First-principles data

Task: estimate the DFT-r2SCAN result for Ca substituting for Sn in alpha-Sn in Fd-3m (1 in 32).
Answer: energy of substitution 0.96 eV

Q: What does r²SCAN+rVV10 give for an Au-for-Co substitution (Au_Co) (site 5 of 5) in IrCo₁₄Ni in No. 123 (1 in 28) (remark: doubtful: it includes the strain energy of another functional's geometry)?
A: The energy of substitution is 1.00 eV.

Task: estimate the DFT-HSE06 result for a Ga-for-In substitution (Ga_In) (next to 1 As and 3 Sb) in In₃AlAs₂Sb₂ in No. 160 (1 in 12) (remark: doubtful: it includes the strain energy of another functional's geometry).
Answer: energy of substitution -0.26 eV

Q: What does AM05 give for a Mg-for-Pb substitution (Mg_Pb) in beta-lead dioxide (1 in 8) (remark: doubtful: it includes the strain energy of another functional's geometry)?
A: The energy of substitution is 0.03 eV.

Q: What does SevenNet-0 (machine-learned potential) give for Bi substituting for Cu (site 2 of 2) in Cu3SbSe4 in I-42m (1 in 24)?
A: The energy of substitution is 0.30 eV.

Task: estimate the DFT-PBEsol result for Ni substituting for Ag in RbAgHgSe2 in C2/m (1 in 6).
Answer: energy of substitution 0.63 eV

Task: estimate the DFT-r2SCAN result for a Cl-for-Se substitution (Cl_Se) in Ag₂HgSnS₂Se₂ in No. 5 (1 in 8).
Answer: energy of substitution -0.04 eV

Task: estimate the DFT-PBEsol result for a Ba-for-La substitution (Ba_La) (site 2 of 2) in La₂YScO₆ in No. 146 (1 in 6).
Answer: energy of substitution 3.97 eV

Task: estimate the MS-PBEl result for Hf substituting for Al (6-fold site) in δ-Pd2Al3 in P-3m1 (1 in 27) (remark: doubtful: it includes the strain energy of another functional's geometry).
Answer: energy of substitution 1.00 eV

Q: What does MACE-MPA-0 (machine-learned potential) give for a Sb-for-P substitution (Sb_P) (3-fold site) in Mg₂LaZnP₃ in No. 194 (1 in 18)?
A: The energy of substitution is 0.89 eV.

Q: What does r²SCAN+D3(BJ) give for a S-for-I substitution (S_I) (next to 1 Li and 2 Sc) in LiScI₄ in No. 12 (1 in 24)?
A: The energy of substitution is 1.34 eV.

Task: estimate the DFT-r2SCAN result for a Hg-for-Ga substitution (Hg_Ga) in SrPtGa in No. 194 (1 in 8).
Answer: energy of substitution 0.57 eV

Task: estimate the DFT-r2SCAN result for Rb substituting for Ba in Ba2CaReO6 in Fm-3m (1 in 8) (remark: doubtful).
Answer: energy of substitution 2.02 eV

Task: estimate the DFT-HSE06 result for a P-for-N substitution (P_N) in Zr₆N in No. 12 (1 in 4).
Answer: energy of substitution 1.82 eV

Task: estimate the DFT-PBEsol result for a Sb-for-Zr substitution (Sb_Zr) (site 2 of 2) in Mg₂Zr₃O₈ in No. 12 (1 in 6).
Answer: energy of substitution 6.94 eV

Q: What does DFT-r2SCAN give for Hf substituting for Sn in ilmenite CdSnO3 in R-3 (1 in 8) (remark: doubtful)?
A: The energy of substitution is -5.37 eV.

Q: What does MACE-MPA-0 (machine-learned potential) give for a B-for-C substitution (B_C) (site 1 of 3) in Ti₄MoC₅ in No. 166 (1 in 20)?
A: The energy of substitution is 1.49 eV.

Q: What does N12 give for a Ge-for-Ga substitution (Ge_Ga) (site 3 of 3) in Ba₂Pt₃PdGa₄ in No. 21 (1 in 12) (remark: doubtful: it includes the strain energy of another functional's geometry)?
A: The energy of substitution is 0.01 eV.

Q: What does DFT-r2SCAN give for a Zr-for-Mg substitution (Zr_Mg) in antifluorite magnesium germanide in No. 225 (1 in 16) (remark: doubtful)?
A: The energy of substitution is 0.71 eV.

Q: What does optPBE-vdW give for Ga substituting for Ti in a sheet of HfTiSSe3 (1 in 6) (remark: doubtful: it includes the strain energy of another functional's geometry)?
A: The energy of substitution is 2.84 eV.

Q: What does DFT-PBEsol give for La substituting for Nb in AlB2-type NbB2 in P6/mmm (1 in 8) (remark: doubtful)?
A: The energy of substitution is 3.36 eV.

Q: What does DFT-PBEsol give for a Pb-for-In substitution (Pb_In) (site 4 of 6) in Au₅Ag₂In₆Sb₂ in No. 1 (1 in 12)?
A: The energy of substitution is 0.39 eV.

Q: What does HSE06+D3(BJ) give for Se substituting for I in PoSbI in C2/m (1 in 12) (remark: doubtful: it includes the strain energy of another functional's geometry)?
A: The energy of substitution is 1.44 eV.

Q: What does rVV10 give for a Cu-for-Ta substitution (Cu_Ta) (site 2 of 2) in 4H(b)-tantalum diselenide (1 in 12)?
A: The energy of substitution is 3.07 eV.

Q: What does DFT-PBEsol give for a Ga-for-Zn substitution (Ga_Zn) (site 2 of 2) in CdHgZn₂Se₄ in No. 1 (1 in 8)?
A: The energy of substitution is 0.85 eV.

Q: What does vdW-DF3-opt1 give for an Ir-for-Pt substitution (Ir_Pt) in Y₄PtAl₃ in No. 25 (1 in 4)?
A: The energy of substitution is 0.70 eV.

Q: What does r²SCAN+SOC give for a Ta-for-Ca substitution (Ta_Ca) in Ca₂RhAl₃ in No. 166 (1 in 8)?
A: The energy of substitution is 1.23 eV.

Q: What does DFT-PBEsol give for an Al-for-Fe substitution (Al_Fe) (site 1 of 2) in α-iron(II) molybdate (1 in 4)?
A: The energy of substitution is -3.98 eV.

Task: estimate the DFT-HSE06 result for a Ni-for-Fe substitution (Ni_Fe) in Fe₂TlS₂ in No. 139 (1 in 10).
Answer: energy of substitution -0.78 eV

Q: What does DFT-HSE06 give for a Hf-for-Ti substitution (Hf_Ti) in TiNi₇ in No. 225 (1 in 4) (remark: doubtful: it includes the strain energy of another functional's geometry)?
A: The energy of substitution is -0.33 eV.

Task: estimate the DFT-r2SCAN result for a Lu-for-La substitution (Lu_La) (next to 12 La) in La₇Zr in No. 225 (1 in 28) (remark: doubtful).
Answer: energy of substitution 0.12 eV

Q: What does DFT-r2SCAN give for a Bi-for-Ge substitution (Bi_Ge) (next to 2 Ge and 2 Sn) in SnGe in No. 8 (1 in 18)?
A: The energy of substitution is 0.53 eV.